Compound	Case	Functional	Remark	Result
clean Pt(111)	reaction MoCl5 → MoCl4* + Cl* at a full inhibitor layer of butanethiol (bound by BuSH → C4H9S* + ½ H2; 5.4 per nm²), less one molecule per cell,, 10 Pa gas pressure, 1.67 nm² cell	transition-state theory on rev-vdW-DF2//r2SCAN+rVV10	not checked against measurements; from a constrained structure, not a true saddle; the inhibitors move aside, over an unknown barrier; the product can fall back, so it assumes a further step that takes 1 s; with estimated vibrations	log10 of the net rate per site in s⁻¹ at 250 °C, ignoring competing reactions -1.4; log10 of the net rate per site in s⁻¹ at 400 °C, ignoring competing reactions -4.1; log10 of the net rate per site in s⁻¹ at 550 °C, ignoring competing reactions -5.8
clean W(110)	reaction [C4H9S]* + MoOCl4 → Cl* + [C4H9S]MoOCl3* at a full inhibitor layer of butanethiol (bound by BuSH → C4H9S* + ½ H2; 6.1 per nm²), 10 Pa gas pressure, 1.48 nm² cell	transition-state theory on rev-vdW-DF2//r2SCAN+rVV10	not checked against measurements; each molecule is taken to wait as the bound ion; from a constrained structure, not a true saddle; the adsorbed precursor is ionized, so this holds only at about one per cell; the product can fall back, so it assumes a further step that takes 1 s; the top may be a constrained point on the way into the layer; with estimated vibrations	log10 of the net rate per site in s⁻¹ at 250 °C, ignoring competing reactions -19.0; log10 of the net rate per site in s⁻¹ at 400 °C, ignoring competing reactions -14.3; log10 of the net rate per site in s⁻¹ at 550 °C, ignoring competing reactions -13.9
amorphous SiO2 film surface with an areal OH density of 4.1/nm²	reaction O-[C3H9Si]* + NiCp2 → O-Ni(C5H5)* + [C3H9Si]C5H5 (NiCp2 = bis(cyclopentadienyl)nickel) at a full inhibitor layer of (dimethylamino)trimethylsilane (bound by SiMe3(NMe2) + H* → SiC3H9* + C2H7N; 2.8 per nm²), 10 Pa gas pressure, 1.45 nm² cell	transition-state theory on optB88-vdW//r2SCAN+rVV10	not checked against measurements; its electronic state is in doubt; one patch of a glass that a learned potential made; the slab has a lower form; with estimated vibrations	log10 of the net rate per site in s⁻¹ at 150 °C, ignoring competing reactions -30.0; log10 of the net rate per site in s⁻¹ at 250 °C, ignoring competing reactions -24.3; log10 of the net rate per site in s⁻¹ at 350 °C, ignoring competing reactions -20.3
amorphous HfO2 film surface with an areal OH density of 6.7/nm²	reaction LaCp3 → La(C5H5)2* + C5H5* (LaCp3 = tris(cyclopentadienyl)lanthanum), 10 Pa gas pressure, 1.19 nm² cell	transition-state theory on rev-vdW-DF2//r2SCAN+rVV10	this method missed its lab check on sticking probabilities; one patch of a glass that a learned potential made; the product can fall back, so it assumes a further step that takes 1 s; with estimated vibrations	log10 of the net rate per site in s⁻¹ at 150 °C, ignoring competing reactions -3.4; log10 of the net rate per site in s⁻¹ at 250 °C, ignoring competing reactions -5.5; log10 of the net rate per site in s⁻¹ at 350 °C, ignoring competing reactions -7.0; log10 of the net rate per site in s⁻¹ at 450 °C, ignoring competing reactions -8.2